[PBEsol] CsCl-type YRh, -2.25% strain along [001], no Poisson relaxation: mean NN distance = 2.907 angstrom, shortest Y–neighbor distance in the first coordination shell = 2.907 angstrom, longest Y–neighbour distance in the first coordination sphere = 2.907 angstrom
[PBEsol] Co3PtPdNi (Pmm2): magnetic moment = 1.14 μB/atom
[GFN1-xTB (tight binding)] C1 Ge3 Si4 (Amm2): average DOS within approximately ±0.2 eV of the Fermi level = 0.158 states/eV per atom
[r2SCAN] Co1 Ni3 Si8 (Imma): average volume per atom = 12.8 Å^3/atom
[HSE06@PBE] Nb1 Re1 S6 W1, two-dimensional (2D) nanosheet, in-plane uniaxial ε = +1%, ⊥ shortest lattice translation, other dimensions kept constant: VBM depth below vacuum = 5.95 eV
[SevenNet-0 (machine-learned potential)] B2 CoAl (Pm-3m) (remark: without LO-TO splitting): highest optical phonon frequency at Γ = 247 cm-1
[PBE] Al1 As1 Ga1 N1 (P3m1), ε_biax = -1% in the (0001) plane: average DOS within approximately ±0.4 eV of the Fermi level = 0.117 states/eV per atom, E(ε) − E(0) = 1.836 meV/atom, average in-plane normal stress (+ tensile, − compressive) = -1.756 GPa
[PBEsol] Mo2 N7 W5 (P-6m2), at 6 GPa: average DOS within approximately ±0.4 eV of the Fermi level = 0.510 states/eV per atom
[MACE-MPA-0 (machine-learned potential)] SnMoS4 (P2/m) (remark: doubtful: it includes the strain energy of another functional's geometry): formation energy per atom = -0.37 eV atom⁻¹
[PBE] As1 Ga1 In2 P2 (P3m1) (remark: doubtful: the gap is so narrow that the bands may be inverted): average electron effective mass = 0.02 m₀
[PBEsol] Fe1 S6 Ta3 (P6_322), -1.5% strain applied along the [0001] axis: mean transverse strain ε_trans = 0.278 %
[GLLB-SC] As2 B3 Sb1 (Imm2): direction-averaged hole mass mh (harmonic mean) = 0.233 m₀
[PBE] Cd1 Mg1 S2 (P3m1), -0.5% strain applied along the [1-100] axis (remark: without LO-TO splitting): highest optical phonon frequency at Γ = 317 cm-1
[r2SCAN] Sr3ZrHf2O9 (P4/mmm), -1.5% biaxial strain in the (110) plane: average volume per atom = 13.7 Å^3/atom
[PBEsol] AuSn3 (Fm-3m): calculated bandgap energy = 0.00 eV
[EAM (force field)] MgAg (P3m1): lowest Γ-point phonon frequency excluding acoustic modes (imaginary reported as negative) = 15.99 cm-1
[PW91] O8 Ti3 V1 (C2/m) (remark: doubtful): average DOS within approximately ±0.4 eV of the Fermi level = 0.282 states/eV per atom, spin polarisation near the Fermi level = 87.14 %
[PBE] C1 Cr2 Cu2 (P4/mmm) (remark: not the ground state; doubtful): formation energy per atom = 0.44 eV atom⁻¹
[PBEsol] Fe3 Mo1 O12 Sr4 (P4/mmm), -1.5% strain applied along the [100] axis: c-axis lattice parameter = 7.757 angstrom, D_calc = 5.885 g/cm3, mean NN distance = 2.058 angstrom, shortest Mo–neighbor distance in the first coordination shell = 1.904 angstrom, longest Mo–neighbour distance in the first coordination sphere = 1.914 angstrom, mean transverse strain ε_trans = 0.438 %
[PBE] S1 Sn2 Te1 (Cm), -2% strain applied along the [100] axis (remark: doubtful): calculated bandgap energy = 0.00 eV
[PET-OMat-S (machine-learned potential)] Co1 Cu1 Ni1 Ru1 (F-43m): lowest Γ-point phonon frequency excluding acoustic modes (imaginary reported as negative) = 176.0 cm-1
[PBE0] Hf1 S4 Sn1 (P3m1), ε_biax = +2% in the (0001) plane: calculated smallest direct gap = 3.295 eV
[PET-OMAD-S (machine-learned potential)] Ga1 N4 Sc2 Y1 (R3m): K0 = 190 GPa
[PBE] Co1 Fe2 Pd1 (P-6m2): unscreened plasma frequency along c = 4.554 eV, orientation-averaged ρλ product = 7.484 10⁻¹⁶ Ω m², resistivity–mean free path product in the basal plane = 6.114 10⁻¹⁶ Ω m², product of resistivity and electron mean free path along the c direction = 13.56 10⁻¹⁶ Ω m²
[PET-OMat-S (machine-learned potential)] B11 TiCu, +1.5% biaxial strain in (110), no Poisson relaxation: E(ε) − E(0) = 5.594 meV/atom, average in-plane normal stress (+ tensile, − compressive) = 4.029 GPa
[HSEsol] pyrochlore lead pyrotantalate (Fd-3m): calculated bandgap energy = 2.50 eV
[r2SCAN] Cu3Au-type Pt3Sn, at 7.5 GPa: average DOS within approximately ±0.2 eV of the Fermi level = 0.275 states/eV per atom, mean carrier speed at the Fermi energy = 3.371 10⁵ m/s, melting temperature = 1655 K [experiment: Pt3Sn (Pm-3m) at ambient pressure: melting point = 1365 °C, or 1638 K (incongruent)]
[LDA] Ge2 S1 Se1 (Pmn2_1): average electron effective mass = 0.28 m₀
[rSCAN] SnReS4 (P2/m) (remark: doubtful: the average over energy may be far from the value at the Fermi level itself, and can even change the other way): average DOS within approximately ±0.2 eV of the Fermi level = 0.625 states/eV per atom
[PBEsol] Ge2 Hf1 Ni1 (Pmn2_1), +1.2% strain applied along the [001] axis: longest Hf–neighbour distance in the first coordination sphere = 3.113 angstrom, mean transverse strain ε_trans = -0.302 %
[PBE+D3] cubic perovskite barium lithium hydride: K0 = 39 GPa
[PBE] CSiO4 (F222) (remark: doubtful): direction-averaged hole mass mh (harmonic mean) = 4.325 m₀